Relaxed structures from a DFT study of F on O's site next to Sc on Zr's site in ZrO2 (P21/c); on the O site with 3 Zr at a mean 2.09 Å

They can include metastable forms, forms that only their symmetry keeps from distorting, and reference structures, such as a clean host or a free molecule. Many lattices were held, and may come from another functional. Learned potentials proposed many of the starting structures, and made any amorphous part.

A supercell with the defect (1 F, 95 O, 1 Sc and 47 Zr atoms, charge +1, net moment 1 μB), relaxed in HSE06:
144
Lattice="-4.2917 -10.4497 -5.2508 4.2917 -10.4497 5.2508 -11.1685 5.2249 5.2802" pbc="T T T"
Zr -3.391 -10.228 -3.748
O -4.955 -9.115 -2.756
O -4.495 -11.797 -2.492
O -4.496 -6.575 -2.508
O -2.628 -14.793 -1.823
O -7.763 -9.546 -1.847
O -2.621 -9.548 -1.848
O -2.614 -4.272 -1.846
Zr -6.061 -10.667 -1.52
Zr -6.081 -5.485 -1.534
Zr -3.813 -13.287 -1.083
Zr -8.977 -8.066 -1.086
Zr -3.811 -8.061 -1.101
O -2.111 -17.429 -0.832
O -7.257 -12.154 -0.782
O -2.108 -12.167 -0.789
O -12.413 -6.939 -0.768
O -7.265 -6.95 -0.78
O -2.108 -6.928 -0.778
O -0.18 -19.622 -0.117
O -5.379 -14.416 -0.11
O -0.231 -14.402 -0.126
O -10.538 -9.182 -0.102
O -5.371 -9.182 -0.119
O -0.221 -9.188 -0.122
O -10.53 -3.955 -0.1
O -5.391 -3.969 -0.132
O -0.252 -3.946 -0.119
O -4.923 -11.723 0.136
O -10.079 -6.496 0.145
O -4.931 -6.496 0.125
O -3.038 -3.486 0.742
O -3.049 -13.961 0.803
O -8.195 -8.747 0.795
O -3.033 -8.741 0.794
O -13.333 -3.516 0.819
O -8.201 -3.513 0.809
Zr -1.324 -18.096 1.079
Zr -6.492 -12.836 1.115
Zr -1.349 -12.844 1.091
Zr -11.646 -7.616 1.122
Zr -6.492 -7.615 1.114
Zr -1.336 -7.618 1.106
Zr -11.644 -2.389 1.13
Zr -6.51 -2.382 1.123
Zr -1.302 -2.417 1.161
Zr -4.25 -15.452 1.548
Zr 0.91 -15.45 1.515
Zr 0.91 -10.284 1.48
Zr -9.393 -10.228 1.544
Zr -4.243 -10.227 1.533
Zr -9.401 -5.006 1.55
Zr -4.242 -4.998 1.521
Zr 0.921 -5.005 1.523
Zr -4.248 0.21 1.538
O -2.545 -16.601 1.822
O -2.516 -11.338 1.841
O -2.54 -6.115 1.835
O -2.53 -0.917 1.82
O -7.689 -11.356 1.858
O -12.852 -6.126 1.854
O -7.693 -6.127 1.856
O -7.698 -0.897 1.857
O -5.808 -14.326 2.521
O -0.675 -14.334 2.507
O -10.967 -9.114 2.527
O -5.803 -9.102 2.512
O -0.591 -9.109 2.536
O -10.962 -3.881 2.531
O -5.808 -3.877 2.503
O -0.658 -3.867 2.514
O -5.816 1.339 2.523
O -5.358 -17.02 2.765
O -10.51 -11.795 2.768
O -5.35 -11.787 2.767
O -0.176 -11.788 2.762
O -10.518 -6.57 2.768
O -5.35 -6.559 2.753
O -0.229 -6.542 2.758
O -10.519 -1.344 2.786
O -5.364 -1.336 2.761
O -8.623 -14.771 3.431
O -3.479 -14.785 3.422
O -8.623 -9.543 3.424
O -3.47 -9.542 3.424
O 1.764 -9.498 3.423
O -3.473 -4.3 3.396
O -8.642 0.892 3.443
O -8.639 -4.325 3.456
Zr -12.071 -10.668 3.745
Zr -6.918 -10.67 3.747
Zr -1.778 -10.665 3.736
Zr -12.086 -5.444 3.735
Zr -6.922 -5.443 3.741
Zr -1.802 -5.432 3.735
Zr -6.935 -0.221 3.75
Zr -6.922 -15.893 3.751
Zr -12.084 -0.214 3.756
Zr 0.379 -13.334 4.137
Zr -9.815 -13.283 4.179
Zr -4.678 -13.285 4.168
Zr -9.822 -8.065 4.167
Zr -4.685 -8.053 4.162
Zr 0.396 -7.967 4.197
Zr -9.837 -2.828 4.18
Zr -4.68 -2.822 4.162
Zr -9.834 2.396 4.172
F 2.124 -12.071 4.441
O -2.958 -12.168 4.469
O -8.119 -12.147 4.498
O -8.129 -6.923 4.492
O -2.967 -6.934 4.475
O -8.124 -1.729 4.495
O -6.239 -9.18 5.143
O -1.106 -9.182 5.147
O -6.24 -3.948 5.141
O -10.958 -11.712 5.394
O -5.782 -11.721 5.4
O -0.627 -11.73 5.376
O -10.946 -6.501 5.392
O -5.788 -6.489 5.377
O -0.636 -6.506 5.386
O -10.941 -1.271 5.412
O -5.786 -1.269 5.389
O -10.995 3.921 5.394
O 1.247 -8.771 5.995
O -3.899 -3.515 6.038
O -9.061 -8.747 6.051
O -3.919 -8.731 6.063
O -9.067 -3.521 6.141
O -9.075 1.718 6.072
Zr -7.36 -7.6 6.381
Zr -2.223 -7.624 6.383
Zr -7.337 -2.389 6.381
Zr -5.12 -10.222 6.798
Zr -5.092 -5.007 6.783
O -8.562 -11.347 7.127
O -3.383 -6.113 7.098
O -8.543 -0.888 7.102
O -8.559 -6.151 7.154
O -6.684 -9.108 7.781
O -6.654 -3.882 7.773
O -6.155 -6.582 7.997
Sc -7.587 -5.41 8.943
